First-principles data

Within r²SCAN, the (11-20) VMo2CrN4 surface (space group P-6m2) (5.5 Å thick) is found to have a specific surface energy of 2.68 J m-2.
Within r2SCAN+SOC, the (110) MgScAu2 surface (space group Fm-3m) (14.0 Å thick) (remark: doubtful: it includes the strain energy of another functional's geometry) is found to have a specific surface energy of 1.14 J m-2.
Within GGA-PBEsol, the (010) BaCuSbSe3 surface (space group P21/m) (4.1 Å thick) is found to have a specific surface energy of 0.37 J m-2.
The (001) surface of BaCa2Sn (space group Cmcm) (18.0 Å film) was studied in HSE03+SOC (remark: doubtful: it includes the strain energy of another functional's geometry), where its specific surface energy equals 0.59 J m-2.
The (001) surface of Cs4RuO4 (space group I4/m) (5.9 Å film) was studied in r2SCAN+D3(BJ)-ATM (remark: not the ground state), where its specific surface energy equals 0.26 J m-2.
Within r²SCAN, the (100) Y4BiTe3 surface (space group I4/mmm) (9.2 Å thick) is found to have a specific surface energy of 0.43 J m-2.
Within r2SCAN+rVV10, the (110) Pt2PdB surface (space group Cmcm) (9.7 Å thick) (remark: doubtful: it includes the strain energy of another functional's geometry) is found to have a specific surface energy of 2.06 J m-2.
Within HSE, the (11-20) Ba2SnTe3 surface (space group P-3m1) (4.8 Å thick) is found to have a specific surface energy of 0.28 J m-2.
The (001) surface of ScCrO3 (space group Pnma) (5.0 Å film) was studied in r²SCAN (remark: not the ground state), where its specific surface energy equals 1.85 J m-2.
the (101) AgCu5Zn4 surface (space group P4/mmm) (11.4 Å thick) was studied in GGA-PBEsol, where its specific surface energy equals 1.60 J m-2.
The (10-11) surface of Ti2PdCu2Zn2 (space group R-3m) (3.6 Å film) was studied in PET-OMat-S (machine-learned potential), where its specific surface energy equals 1.54 J m-2.
the (100) Sr3AsBi surface (space group Pmmn) (4.8 Å thick) was studied in HSE, where its specific surface energy equals 0.61 J m-2.
the (100) SrRuPF surface (space group P4/nmm) (8.0 Å thick) was studied in r2SCAN+SOC (remark: doubtful: it includes the strain energy of another functional's geometry), where its specific surface energy equals 1.32 J m-2.
The (11-20) surface of KNaGe2As2 (space group P3m1) (3.8 Å film) was studied in HSE, where its specific surface energy equals 0.37 J m-2.
the (10-10) PdNiSn2 surface (space group P-3m1) (10.4 Å thick) was studied in SevenNet-0 (machine-learned potential), where its specific surface energy equals 0.71 J m-2.
the (001) ScPtIn2 surface (space group Cmcm) (7.6 Å thick) was studied in HSEsol (remark: doubtful: it includes the strain energy of another functional's geometry), where its specific surface energy equals 1.49 J m-2.
the (111) CrRh3 surface (space group Pm-3m) (4.3 Å thick) was studied in DFT-LDA (remark: doubtful: it includes the strain energy of another functional's geometry), where its specific surface energy equals 2.72 J m-2.
Within vdW-DF2, the (001) TiMoSi surface (space group Pnma) (16.1 Å thick) (remark: doubtful: it includes the strain energy of another functional's geometry) is found to have a specific surface energy of 2.05 J m-2.
Within DFT-LDA, the (010) In4AsSb3 surface (space group C2/m) (4.2 Å thick) (remark: doubtful: it includes the strain energy of another functional's geometry) is found to have a specific surface energy of 0.51 J m-2.
the (001) MgAu8Al2 surface (space group C2/m) (12.4 Å thick) was studied in r²SCAN (remark: doubtful: it includes the strain energy of another functional's geometry), where its specific surface energy equals 1.00 J m-2.
the (110) half-Heusler TiNiSb surface (6.2 Å thick) was studied in r²SCAN, where its specific surface energy equals 1.23 J m-2.
Within r²SCAN, the (001) Mg2Zr2Zn surface (space group I4/mmm) (10.3 Å thick) is found to have a specific surface energy of 0.75 J m-2.
Within GGA-PBEsol, the (11-20) surface of CsRbO (space group R3m) (4.1 Å film) is found to have a specific surface energy of 0.17 J m-2.
Within MACE-MPA-0 (machine-learned potential), the (001) La3IrPt surface (space group C2/m) (9.4 Å thick) is found to have a specific surface energy of 0.35 J m-2.
Within mBEEF, the (100) NbPd2 surface (space group I4/mmm) (8.4 Å thick) (remark: doubtful: it includes the strain energy of another functional's geometry) is found to have a specific surface energy of 2.26 J m-2.
Within DFT-LDA, the (101) CaNi4Sb2 surface (space group I4/mcm) (13.5 Å thick) (remark: doubtful: it includes the strain energy of another functional's geometry) is found to have a specific surface energy of 1.45 J m-2.
the (010) HfZrW2C4 surface (space group C2/m) (4.7 Å thick) was studied in GGA-PBEsol, where its specific surface energy equals 3.26 J m-2.
the (110) Ca5Ag4Zn surface (space group P4/mmm) (5.2 Å thick) was studied in HSE (remark: doubtful: it includes the strain energy of another functional's geometry), where its specific surface energy equals 0.58 J m-2.
Within HSE, the (001) MoSi2O6 surface (space group C2/c) (7.3 Å thick) is found to have a specific surface energy of 1.86 J m-2.
Within r2SCAN+D3(BJ)-ATM, the (100) SnTaO3 surface (space group C2) (10.3 Å thick) is found to have a specific surface energy of 0.84 J m-2.
Within r²SCAN, the (11-20) SrCa2Mg2Ga2 surface (space group R-3m) (9.7 Å thick) is found to have a specific surface energy of 0.78 J m-2.
the (101) Ti3MoCu2 surface (space group P4/mmm) (11.8 Å thick) was studied in PET-OMAD-S (machine-learned potential), where its specific surface energy equals 2.31 J m-2.